Simulation summary

According to PBEsol, sodium indate (space group R-3m) has a conduction-band effective mass of 0.27 m₀.
At the PBEsol level, rock-salt calcium selenide (space group Fm-3m) shows a conduction-band effective mass of 0.37 m₀.